Relaxed structures from a DFT study of Ga on Si's site near the interface of SiO2 on the polar faces of Al0.25Ga0.75N

They can include metastable forms and reference structures, such as a clean host or a free molecule. Learned potentials proposed many of the starting structures, and made any amorphous part.

A periodic cell (Al20Ga60H6N75O73Si32, charge +1), relaxed in r2SCAN:
266
Lattice="11.4786 0 0 -0.4415 11.4701 0 0.8757 -0.6175 24.9292" pbc="T T T"
N 8.494 7.166 0.509
N 2.307 8.832 0.456
N 4.625 11.068 0.594
N 9.413 4.153 0.699
N 3.298 5.714 0.74
N 0.166 6.444 0.723
N 5.422 7.933 0.703
N 6.245 4.892 0.758
N 10.765 9.565 0.848
N 1.896 0.426 0.864
N 10.384 1.128 0.934
N 7.235 1.905 0.872
N 1.044 3.396 0.857
N 7.792 10.325 0.86
N 4.146 2.695 0.956
Ga 10.3 7.714 1.236
Ga 4.099 9.304 1.22
Ga 6.799 0.087 1.35
Ga 3.754 0.852 1.32
Ga 11.164 4.698 1.35
Ga 8.038 5.399 1.264
Ga 1.928 7.033 1.278
Ga 7.226 8.514 1.314
Al 1.065 10.072 1.272
Ga 9.026 2.389 1.409
Ga 2.797 3.971 1.437
Al 5.027 6.173 1.386
Al 9.496 10.854 1.441
Al 0.604 1.658 1.457
Ga 5.92 3.17 1.506
N 10.296 7.73 3.221
N 4.128 9.236 3.229
N 1.123 9.995 3.199
N 6.798 0.097 3.307
N 3.747 0.866 3.297
N 0.647 1.655 3.327
N 11.193 4.697 3.3
N 8.058 5.456 3.257
N 5.026 6.226 3.292
N 1.993 7.022 3.272
N 7.182 8.491 3.267
N 9.468 10.802 3.317
N 8.997 2.413 3.357
N 5.93 3.213 3.424
N 2.829 4.005 3.377
Ga 1.969 0.337 3.874
Ga 10.347 1.131 3.929
Ga 9.415 4.217 3.93
Al 6.344 4.986 3.923
Al 3.284 5.758 3.915
Ga 0.184 6.493 3.875
Ga 8.539 7.231 3.898
Al 5.447 7.999 3.865
Al 2.404 8.774 3.881
Ga 10.807 9.51 3.863
Ga 7.686 10.281 3.914
Ga 4.598 11.03 3.915
Ga 7.235 1.881 3.966
Ga 4.144 2.664 3.952
Ga 1.053 3.444 3.954
N 1.969 0.356 5.827
N 6.364 4.99 5.826
N 3.265 5.769 5.833
N 5.451 8.042 5.782
N 2.438 8.756 5.814
N 10.811 9.525 5.818
N 10.353 1.126 5.87
N 7.231 1.855 5.909
N 4.147 2.668 5.906
N 1.029 3.461 5.9
N 9.478 4.229 5.885
N 0.217 6.468 5.859
N 8.562 7.261 5.86
N 7.661 10.322 5.878
N 4.636 11.023 5.886
Al 1.954 7.006 6.413
Al 4.178 9.271 6.446
Ga 9.47 10.792 6.447
Al 6.806 0.102 6.476
Ga 3.734 0.848 6.465
Ga 0.648 1.633 6.466
Ga 9.021 2.413 6.458
Ga 5.942 3.203 6.477
Ga 2.814 3.973 6.462
Al 11.215 4.721 6.454
Ga 8.121 5.481 6.52
Ga 5.054 6.268 6.49
Ga 10.342 7.761 6.469
Ga 7.213 8.522 6.495
Ga 1.091 10.047 6.455
N 1.962 6.988 8.323
N 6.817 0.128 8.374
N 3.72 0.9 8.425
N 0.69 1.599 8.423
N 9.033 2.408 8.387
N 5.918 3.247 8.443
N 2.852 3.939 8.446
N 11.226 4.7 8.354
N 10.332 7.79 8.429
N 4.228 9.248 8.362
N 1.116 10.119 8.424
N 9.494 10.783 8.39
N 8.087 5.465 8.484
N 5.113 6.27 8.505
N 7.182 8.498 8.468
Al 4.188 2.668 8.901
Ga 2.43 8.788 8.918
Al 2.006 0.391 9.045
Ga 10.352 1.112 8.982
Ga 7.263 1.926 9.011
Ga 1.032 3.404 8.999
Ga 9.464 4.188 9.03
Ga 3.32 5.754 8.97
Ga 0.166 6.49 8.975
Ga 7.713 10.299 8.993
Ga 4.617 11.059 9.009
Al 6.375 4.969 9.127
Ga 8.566 7.266 9.111
Ga 10.837 9.561 9.092
Al 5.473 8.037 9.154
N 4.166 2.716 10.771
N 2.433 8.697 10.84
N 10.364 1.139 10.893
N 0.221 6.505 10.918
N 7.757 10.308 10.91
N 2.04 0.442 10.978
N 7.319 1.944 10.966
N 1.044 3.343 11.041
N 9.519 4.129 10.95
N 3.261 5.751 11.035
N 4.614 11.052 10.982
N 6.383 4.944 11.099
N 8.596 7.27 11.059
N 10.904 9.607 11.097
Ga 2.817 3.927 11.197
Al 1.937 7.004 11.236
N 5.394 8.094 11.166
Ga 6.862 0.13 11.495
Ga 3.855 0.969 11.545
Al 0.606 1.541 11.58
Al 9.082 2.391 11.559
Ga 5.902 3.094 11.58
Ga 11.249 4.727 11.599
Ga 1.273 10.094 11.609
Ga 9.49 10.843 11.551
Ga 8.236 5.436 11.657
Ga 7.272 8.571 11.689
Al 3.989 9.396 11.676
Ga 5.061 6.236 11.786
Ga 10.385 7.79 11.766
O 2.71 10.022 12.948
O 5.054 1.962 12.997
O 11.782 1.054 13.229
O 7.037 0.03 13.268
O 9.357 2.178 13.255
H 10.584 7.85 13.285
O 11.522 5.144 13.384
O 8.814 5.268 13.363
O 7.569 8.965 13.454
O 4.959 5.824 13.596
O 9.162 11.059 13.668
Si 10.329 1.106 13.952
Si 7.558 10.468 14.02
Si 10.145 5.247 14.253
O 3.103 7.524 14.295
H 1.858 5.437 14.537
Si 5.199 2.211 14.613
Ga 2.944 9.328 14.689
O 6.373 3.345 14.758
Si 4.059 6.354 14.808
O 4.656 9.855 14.806
O 3.696 2.749 15.025
O 2.69 5.125 14.955
O 10.092 6.55 15.242
O 10.184 3.999 15.276
O 5.49 0.94 15.529
O 10.543 1.409 15.524
O 7.034 10.597 15.549
O 1.094 3.078 15.772
Si 2.596 3.606 15.797
Si 5.426 10.841 15.803
O 7.712 5.56 15.851
O 1.765 9.529 15.985
Si 10.971 2.876 16.089
Si 7.09 4.043 16.054
O 4.785 6.433 16.267
Si 8.893 6.645 16.316
O 8.533 8.222 16.578
O 8.094 2.984 16.746
O 10.771 9.658 16.716
O 5.866 4.241 17.105
O 3.027 3.987 17.251
Si 0.82 9.378 17.252
O 4.936 10.51 17.307
Si 9.34 9.373 17.424
O 10.533 2.999 17.645
Si 5.485 5.72 17.634
O 8.449 10.698 17.722
O 9.389 6.116 17.763
O 0.897 7.893 17.972
Si 8.962 2.927 18.131
O 6.826 6.274 18.413
O 1.253 10.502 18.362
Si 3.065 4.62 18.735
O 4.34 5.623 18.759
O 8.757 1.559 18.932
Si 8.319 5.758 18.929
O 9.766 8.902 18.921
Si 4.832 10.963 18.859
Si 8.335 0.008 19.048
O 4.33 0.816 19.007
O 1.741 5.507 18.96
O 8.442 4.141 19.085
O 6.759 -0.061 19.257
Si 1.26 7.026 19.304
O 3.28 3.345 19.671
O 4.32 9.683 19.735
Si 1.564 -0.413 19.882
Si 3.516 1.787 20.041
O 2.497 7.759 20.036
O 2.024 1.128 20.077
O 8.778 6.478 20.294
O 11.466 6.805 20.296
Si 9.84 9.824 20.268
O 11.071 10.862 20.336
O 8.533 10.757 20.352
Si 3.183 9.058 20.717
O 2.054 10.203 20.887
Si 10.079 7.081 21.069
O 4.387 1.885 21.396
O 9.948 8.667 21.369
O 5.753 -0.281 22.086
O 3.628 8.606 22.219
Si 5.248 1.165 22.55
O 10.037 6.41 22.568
O 6.128 8.634 23.173
O 6.461 1.93 23.319
O 5.336 4.161 23.256
O 11.481 4.278 23.293
O 1.535 7.321 23.27
O 10.199 1.909 23.396
O 8.78 4.097 23.406
O 2.749 4.7 23.358
O 7.374 6.235 23.419
O 1.54 0.865 23.494
Ga 6.013 10.378 23.525
O 8.202 -0.575 23.578
O 4.673 6.598 23.557
O 8.71 8.308 23.614
Si 2.708 8.368 23.553
O 10.334 10.331 23.621
O 4.112 0.723 23.699
Ga 7.017 3.704 23.727
Ga 1.189 5.574 23.693
Si 8.931 6.719 23.706
O 2.054 9.868 23.686
Si 10.214 3.456 23.808
Ga 11.278 0.577 23.877
Si 4.2 5.066 23.867
Si 6.139 7.234 23.854
Si 2.733 -0.04 24.027
Si 8.862 9.843 24.014
H 8.078 1.261 24.775
H 1.951 2.775 24.761
H 11.581 9.036 24.755
H 5.099 2.115 24.869

A periodic cell (Al20Ga60H6N75O73Si32, charge +1), relaxed in r2SCAN:
266
Lattice="11.4786 0 0 -0.4415 11.4701 0 0.8757 -0.6175 24.9292" pbc="T T T"
N 8.509 7.175 0.5
N 2.324 8.844 0.464
N 4.648 11.082 0.598
N 9.436 4.165 0.713
N 0.184 6.451 0.743
N 5.436 7.947 0.715
N 6.26 4.901 0.764
N 3.315 5.722 0.76
N 1.919 0.435 0.873
N 7.258 1.916 0.876
N 1.066 3.405 0.88
N 10.786 9.575 0.855
N 7.814 10.337 0.865
N 10.409 1.136 0.951
N 4.166 2.705 0.964
Ga 10.316 7.725 1.238
Ga 4.119 9.32 1.227
Ga 3.779 0.86 1.322
Ga 8.054 5.412 1.264
Ga 1.947 7.049 1.285
Ga 7.246 8.525 1.315
Al 1.087 10.081 1.281
Ga 6.821 0.096 1.353
Ga 9.049 2.4 1.414
Ga 11.185 4.708 1.368
Al 5.049 6.185 1.393
Al 9.518 10.861 1.449
Al 0.629 1.667 1.472
Ga 5.944 3.182 1.509
Ga 2.819 3.98 1.454
N 10.324 7.746 3.227
N 4.16 9.25 3.24
N 1.151 10.004 3.209
N 6.83 0.107 3.314
N 3.78 0.873 3.304
N 11.226 4.708 3.328
N 8.088 5.471 3.265
N 5.059 6.24 3.299
N 2.024 7.039 3.277
N 7.214 8.501 3.275
N 9.5 10.808 3.329
N 0.681 1.669 3.353
N 9.028 2.425 3.365
N 5.964 3.224 3.429
N 2.857 4.014 3.403
Ga 2.006 0.338 3.88
Ga 10.37 1.137 3.93
Ga 9.439 4.23 3.936
Al 6.375 5 3.931
Al 3.318 5.78 3.913
Ga 0.217 6.517 3.877
Ga 8.574 7.246 3.911
Al 5.481 8.012 3.877
Al 2.438 8.788 3.892
Ga 10.84 9.519 3.883
Ga 7.717 10.29 3.924
Ga 4.633 11.038 3.927
Ga 7.268 1.889 3.973
Ga 4.183 2.667 3.951
Ga 1.083 3.458 3.979
N 2.017 0.352 5.836
N 6.4 5.004 5.836
N 3.311 5.799 5.825
N 5.494 8.057 5.797
N 2.481 8.77 5.822
N 10.857 9.537 5.843
N 10.384 1.132 5.875
N 7.277 1.863 5.916
N 4.198 2.674 5.905
N 9.512 4.243 5.896
N 0.262 6.499 5.856
N 8.613 7.276 5.878
N 7.703 10.332 5.89
N 4.678 11.034 5.901
N 1.07 3.481 5.975
Ga 0.68 1.596 6.434
Ga 2.913 4.012 6.422
Al 11.23 4.785 6.441
Al 2 7.027 6.43
Al 6.85 0.111 6.493
Ga 3.779 0.856 6.481
Ga 9.06 2.423 6.473
Ga 5.993 3.21 6.485
Ga 8.155 5.5 6.532
Ga 5.093 6.287 6.515
Ga 10.394 7.773 6.511
Ga 7.259 8.533 6.512
Al 4.216 9.28 6.47
Ga 1.143 10.043 6.494
Ga 9.509 10.797 6.467
N 2.022 7.003 8.322
N 6.868 0.137 8.39
N 3.764 0.917 8.432
N 0.741 1.612 8.43
N 9.086 2.418 8.403
N 5.967 3.249 8.443
N 2.925 3.976 8.439
N 11.268 4.773 8.37
N 4.269 9.254 8.383
N 9.55 10.802 8.409
Ga 1.111 3.45 8.543
N 8.137 5.475 8.49
N 5.148 6.279 8.52
N 10.411 7.788 8.477
N 7.246 8.505 8.483
N 1.178 10.125 8.464
Al 4.237 2.68 8.918
Ga 10.401 1.128 9.018
Ga 7.31 1.934 9.036
Ga 9.512 4.201 9.039
Ga 2.482 8.764 9.007
Ga 7.767 10.308 9.015
Ga 4.661 11.066 9.021
Al 2.064 0.403 9.079
Al 6.415 4.974 9.121
Ga 3.346 5.804 9.066
Ga 0.296 6.547 9.102
Ga 8.634 7.271 9.136
Ga 10.889 9.574 9.123
Al 5.528 8.049 9.164
N 4.199 2.723 10.768
N 10.44 1.153 10.921
N 9.591 4.131 10.946
N 2.5 8.665 10.917
N 7.818 10.311 10.932
N 2.083 0.457 10.997
N 7.371 1.947 11
N 0.402 6.535 11.044
N 4.659 11.064 10.977
N 6.43 4.927 11.062
N 3.316 5.753 11.072
N 8.678 7.258 11.084
N 5.464 8.103 11.149
N 10.955 9.614 11.115
Ga 2.923 3.943 11.345
Ga 6.907 0.124 11.509
Ga 3.897 0.969 11.589
Al 9.146 2.397 11.589
Ga 5.935 3.09 11.597
Ga 11.256 4.799 11.643
Ga 8.252 5.425 11.645
Ga 1.329 10.089 11.609
Ga 9.544 10.843 11.589
Al 0.652 1.448 11.728
Ga 7.333 8.557 11.696
Al 4.06 9.414 11.69
N 1.181 3.32 11.803
Ga 5.142 6.24 11.756
Al 2.121 7.035 11.753
Ga 10.474 7.793 11.817
H 1.16 3.48 12.825
O 4.967 1.909 12.988
O 2.742 10.107 12.95
O 6.988 -0.046 13.28
O 11.756 0.806 13.302
O 9.429 2.12 13.267
H 10.628 7.926 13.339
O 8.596 5.101 13.374
O 11.294 5.183 13.404
O 5.021 5.819 13.531
O 7.554 8.904 13.47
O 2.943 7.364 13.715
O 9.098 11.001 13.747
Si 10.312 1.01 14.026
Si 7.504 10.4 14.054
Si 9.937 5.204 14.261
Si 5.043 2.101 14.629
Si 3.878 6.193 14.6
Ga 2.884 9.151 14.553
O 6.226 3.235 14.751
O 2.762 5.001 14.755
O 4.615 9.595 14.761
O 3.545 2.578 15.07
O 9.86 6.561 15.161
O 10.006 3.987 15.306
O 5.331 0.752 15.436
O 10.498 1.399 15.574
O 6.921 10.497 15.563
O 0.97 3.135 15.652
Si 2.502 3.668 15.672
O 7.511 5.587 15.788
Si 5.298 10.67 15.752
O 1.773 9.179 15.913
Si 6.904 4.06 15.996
Si 10.886 2.907 16.086
O 4.562 6.529 16.089
Si 8.696 6.67 16.259
O 8.432 8.268 16.528
O 7.915 3.042 16.733
O 10.796 9.532 16.657
O 5.632 4.312 16.97
O 2.792 4.011 17.183
Si 0.831 9.197 17.2
O 4.77 10.357 17.245
Si 9.338 9.359 17.351
Si 5.28 5.814 17.464
O 10.395 3.03 17.636
O 8.567 10.766 17.616
O 9.2 6.128 17.698
O 0.856 7.748 17.972
Si 8.812 2.976 18.094
O 6.64 6.311 18.298
O 1.314 10.355 18.267
O 4.157 5.696 18.612
Si 2.975 4.58 18.666
Si 4.809 10.819 18.797
Si 8.333 0.001 18.933
O 8.572 1.591 18.866
Si 8.124 5.794 18.864
O 9.7 8.874 18.859
O 4.399 0.725 18.994
O 6.779 -0.299 19.091
O 8.271 4.18 19.058
O 1.648 5.385 19.104
Si 1.18 6.924 19.339
O 3.367 3.286 19.537
O 4.298 9.563 19.708
Si 1.595 -0.484 19.764
O 2.047 1.069 19.917
Si 3.544 1.732 19.952
O 2.389 7.697 20.086
O 8.613 6.522 20.227
Si 9.817 9.819 20.185
O 11.099 10.793 20.211
O 11.331 6.768 20.264
O 8.564 10.821 20.26
Si 3.142 8.991 20.698
O 2.063 10.187 20.836
Si 9.939 7.082 21.002
O 9.849 8.676 21.312
O 4.342 1.846 21.36
O 5.762 -0.28 22.066
O 3.608 8.578 22.207
Si 5.238 1.166 22.515
O 9.939 6.401 22.499
O 6.112 8.649 23.191
O 6.454 1.938 23.28
O 5.333 4.166 23.27
O 11.465 4.321 23.299
O 1.517 7.339 23.307
O 10.225 1.921 23.416
O 8.779 4.09 23.427
O 2.75 4.703 23.387
O 7.357 6.241 23.434
O 1.559 0.883 23.512
Ga 6.027 10.399 23.513
O 8.218 -0.563 23.582
O 4.667 6.607 23.578
O 8.707 8.319 23.623
Si 2.71 8.373 23.556
O 10.352 10.337 23.626
O 4.132 0.727 23.698
Ga 7.016 3.699 23.72
Ga 1.195 5.587 23.706
Si 8.914 6.727 23.695
O 2.074 9.881 23.687
Si 10.222 3.469 23.819
Ga 11.3 0.582 23.886
Si 4.204 5.072 23.885
Si 6.132 7.248 23.868
Si 2.753 -0.029 24.032
Si 8.878 9.853 24.015
H 8.106 1.269 24.778
H 1.974 2.784 24.783
H 11.604 9.046 24.762
H 5.11 2.125 24.875

A periodic cell (Al20Ga60H6N75O73Si32, net moment 1 μB), relaxed in r2SCAN:
266
Lattice="11.4786 0 0 -0.4415 11.4701 0 0.8757 -0.6175 24.9292" pbc="T T T"
N 8.498 7.163 0.51
N 2.31 8.829 0.45
N 4.629 11.062 0.591
N 9.415 4.149 0.691
N 3.303 5.709 0.731
N 0.169 6.44 0.714
N 5.427 7.929 0.697
N 1.046 3.391 0.848
N 6.25 4.888 0.75
N 10.768 9.561 0.845
N 1.898 0.421 0.857
N 10.386 1.124 0.929
N 7.238 1.9 0.867
N 4.149 2.69 0.948
N 7.795 10.322 0.857
Ga 10.305 7.709 1.241
Ga 4.103 9.298 1.225
Ga 3.756 0.847 1.32
Ga 11.166 4.694 1.347
Ga 8.041 5.394 1.268
Ga 1.931 7.028 1.277
Ga 7.229 8.511 1.319
Al 1.068 10.067 1.276
Ga 6.803 0.083 1.355
Ga 9.028 2.385 1.411
Ga 2.8 3.966 1.432
Al 5.031 6.168 1.384
Al 9.499 10.85 1.444
Al 0.606 1.654 1.456
Ga 5.924 3.165 1.503
N 10.298 7.725 3.218
N 4.13 9.23 3.225
N 1.125 9.989 3.196
N 6.799 0.092 3.305
N 3.749 0.859 3.288
N 0.649 1.649 3.319
N 11.194 4.693 3.291
N 8.059 5.45 3.253
N 5.03 6.22 3.284
N 1.995 7.017 3.262
N 7.183 8.486 3.266
N 9.47 10.798 3.315
N 9 2.408 3.353
N 5.934 3.209 3.415
N 2.831 4 3.364
Ga 1.971 0.333 3.879
Ga 10.35 1.127 3.936
Ga 9.418 4.212 3.935
Al 6.345 4.98 3.928
Al 3.286 5.752 3.913
Ga 0.187 6.485 3.881
Ga 8.541 7.225 3.903
Al 5.448 7.991 3.871
Al 2.406 8.766 3.884
Ga 10.809 9.505 3.868
Ga 7.687 10.277 3.921
Ga 4.598 11.025 3.92
Ga 7.236 1.878 3.972
Ga 4.146 2.659 3.95
Ga 1.055 3.439 3.952
N 1.97 0.351 5.822
N 6.363 4.984 5.824
N 3.267 5.765 5.816
N 5.45 8.034 5.781
N 2.439 8.747 5.81
N 10.811 9.519 5.815
N 10.354 1.122 5.869
N 7.23 1.85 5.907
N 4.149 2.661 5.888
N 1.028 3.456 5.883
N 9.48 4.224 5.882
N 0.22 6.46 5.854
N 8.562 7.254 5.857
N 7.661 10.317 5.878
N 4.635 11.018 5.883
Al 1.961 6.992 6.424
Al 6.805 0.097 6.482
Ga 3.734 0.85 6.475
Ga 0.651 1.635 6.478
Ga 9.021 2.408 6.466
Ga 5.934 3.197 6.49
Ga 2.815 3.969 6.462
Al 11.222 4.71 6.465
Ga 8.119 5.472 6.527
Ga 5.047 6.257 6.508
Ga 10.344 7.752 6.473
Ga 7.212 8.514 6.502
Al 4.178 9.264 6.451
Ga 1.092 10.041 6.458
Ga 9.471 10.789 6.455
N 1.97 6.969 8.324
N 6.814 0.123 8.373
N 3.717 0.9 8.424
N 0.694 1.6 8.42
N 9.03 2.402 8.388
N 5.911 3.241 8.444
N 2.854 3.931 8.4
N 11.234 4.687 8.353
N 10.33 7.783 8.425
N 4.228 9.244 8.359
N 1.115 10.109 8.417
N 9.492 10.78 8.392
N 8.088 5.456 8.482
N 5.107 6.258 8.505
N 7.18 8.491 8.468
Al 4.163 2.684 8.938
Ga 2.429 8.771 8.915
Al 2.002 0.387 9.044
Ga 10.36 1.115 8.986
Ga 7.257 1.924 9.02
Ga 9.475 4.182 9.037
Ga 3.317 5.699 9.033
Ga 0.17 6.477 8.972
Ga 7.709 10.294 8.999
Ga 4.611 11.059 9.014
Ga 1.078 3.409 9.054
Al 6.371 4.963 9.134
Ga 8.565 7.256 9.115
Ga 10.837 9.553 9.092
Al 5.466 8.024 9.158
N 4.147 2.725 10.777
N 2.425 8.693 10.832
N 10.358 1.133 10.894
N 0.218 6.502 10.91
N 7.751 10.303 10.913
N 2.03 0.427 10.97
N 7.317 1.939 10.969
N 1.042 3.336 11.017
N 9.509 4.128 10.955
N 3.263 5.734 11.029
N 4.605 11.049 10.984
N 6.381 4.943 11.099
N 8.594 7.262 11.059
N 10.9 9.597 11.091
Al 1.947 6.982 11.208
N 5.394 8.094 11.16
Ga 6.852 0.13 11.502
Ga 3.844 0.99 11.516
Ga 9.49 10.838 11.54
Al 0.61 1.558 11.571
Al 9.078 2.387 11.559
Ga 5.874 3.088 11.566
Ga 11.268 4.703 11.58
Ga 1.271 10.086 11.6
Ga 2.823 3.888 11.68
Ga 8.226 5.427 11.664
Ga 7.267 8.561 11.687
Al 3.984 9.389 11.663
Ga 5.032 6.224 11.777
Ga 10.39 7.775 11.757
O 2.709 9.993 12.95
O 5.097 1.952 13.014
O 11.784 1.048 13.218
O 7.044 0.005 13.273
O 9.353 2.17 13.259
H 10.579 7.851 13.278
O 11.502 5.148 13.366
O 8.79 5.266 13.379
O 7.587 8.947 13.452
O 5.011 5.896 13.617
O 9.173 11.05 13.674
Si 10.337 1.101 13.944
Si 7.576 10.45 14.017
Si 10.139 5.248 14.242
O 3.11 7.527 14.376
H 1.957 5.395 14.489
Si 5.232 2.208 14.619
Ga 2.951 9.336 14.694
O 6.392 3.358 14.78
Si 4.1 6.37 14.837
O 4.659 9.872 14.827
O 2.748 5.131 15.007
O 3.738 2.715 15.083
O 10.094 6.551 15.24
O 10.196 4.007 15.28
O 5.557 0.949 15.549
O 10.563 1.415 15.517
O 7.06 10.571 15.552
O 1.121 3.087 15.766
Si 2.631 3.599 15.803
Si 5.458 10.844 15.809
O 7.725 5.558 15.886
O 1.773 9.564 15.994
Si 10.998 2.881 16.073
Si 7.108 4.039 16.074
O 4.833 6.434 16.299
Si 8.91 6.644 16.324
O 8.543 8.22 16.596
O 10.774 9.669 16.728
O 8.118 2.979 16.761
O 5.896 4.229 17.144
O 3.037 3.967 17.273
Si 0.827 9.395 17.254
O 4.977 10.519 17.323
Si 9.345 9.375 17.434
O 10.568 2.997 17.638
Si 5.516 5.713 17.658
O 8.447 10.695 17.74
O 9.418 6.125 17.774
O 0.909 7.912 17.98
Si 9.002 2.925 18.133
O 6.854 6.265 18.448
O 1.253 10.517 18.372
Si 3.08 4.623 18.742
O 4.362 5.617 18.777
O 8.802 1.56 18.945
Si 8.353 5.754 18.939
O 9.778 8.909 18.933
Si 4.853 10.983 18.865
O 4.336 0.827 19.007
O 1.762 5.521 18.961
Si 8.349 0.018 19.063
O 8.49 4.139 19.094
O 6.772 -0.023 19.281
Si 1.283 7.039 19.304
O 3.283 3.357 19.697
O 4.34 9.705 19.746
Si 1.572 -0.404 19.891
Si 3.525 1.796 20.045
O 2.525 7.772 20.03
O 2.034 1.136 20.089
O 8.812 6.474 20.306
O 11.497 6.817 20.31
Si 9.852 9.829 20.279
O 8.542 10.757 20.367
O 11.08 10.872 20.352
Si 3.202 9.071 20.72
O 2.066 10.209 20.89
Si 10.107 7.085 21.08
O 4.403 1.883 21.397
O 9.969 8.671 21.378
O 5.761 -0.288 22.092
O 3.639 8.613 22.222
Si 5.256 1.159 22.552
O 10.059 6.414 22.58
O 5.343 4.158 23.248
O 6.141 8.629 23.166
O 6.468 1.926 23.32
O 11.488 4.271 23.286
O 2.756 4.7 23.347
O 1.546 7.316 23.26
O 10.206 1.906 23.385
O 8.786 4.09 23.392
O 7.386 6.233 23.415
O 1.543 0.86 23.485
O 4.684 6.594 23.548
Ga 6.018 10.37 23.532
O 8.207 -0.579 23.573
O 8.718 8.306 23.61
Si 2.713 8.367 23.552
O 10.338 10.329 23.616
O 4.113 0.718 23.694
Ga 7.023 3.702 23.727
Ga 1.193 5.57 23.69
Si 8.941 6.719 23.709
O 2.053 9.865 23.677
Si 10.218 3.451 23.803
Ga 11.282 0.574 23.877
Si 4.207 5.063 23.861
Si 6.148 7.231 23.851
Si 2.734 -0.044 24.024
Si 8.867 9.841 24.014
H 8.082 1.254 24.77
H 1.951 2.768 24.752
H 11.584 9.032 24.753
H 5.104 2.109 24.862
